tetragonal InPdAu6 (I4/mmm, no. 139) was studied in PET-OMat-S (machine-learned potential), where its Hill-averaged shear modulus GH equals 16.83 GPa, its polycrystalline Young's modulus (Hill) equals 48.33 GPa, its single-crystal elastic constant C11 equals 140.9 GPa, its single-crystal elastic constant C12 equals 125.0 GPa, its single-crystal elastic constant C13 equals 116.0 GPa and its single-crystal elastic constant C33 equals 136.9 GPa.
Within PBEsol+D3, AuInI4 (I-4) is found to have an average electron effective mass of 0.29 m₀.